Calculated properties

At the r2SCAN+U level, NaCu₃F₇ [C2/c, #15] shows a bulk modulus of 73 GPa. According to r2SCAN with spin-orbit coupling, by independent particles and with the shift to HSE06's gap, at 589 nm, LiBiSiO₄ [Pnma, #62] (gap: HSE06, wavelength: 589, thickness: 500) has a refractive index at 589 nm, if that lies below the direct gap with spin-orbit coupling of 2.07 and a birefringence at 589 nm, if that lies below the direct gap with spin-orbit coupling of 0.084. At the AMSET without the carriers' screening of phonons (r2SCAN's bands fitted to HSE06's, with spin-orbit coupling) level, MgCd2Se2S [Cmc21] shows a mobility of holes at 900 K by AMSET of 2 cm²/(V s), a peak power factor with holes at 900 K by AMSET of 5.8 μW/(cm K²), a Seebeck coefficient with 10¹⁹ holes per cm³ at 900 K by AMSET of 516 μV/K, a peak figure of merit with holes at 900 K for an assumed lattice of 0.41, a mobility of holes at 900 K by AMSET along the second-best axis of 2 cm²/(V s) and a rate at which polar phonons scatter holes in the pure crystal at 900 K of 429.0 per ps. According to r²SCAN, Ti₃Al₂ [R-3m, #166] has a net moment of 0.30 μB per atom.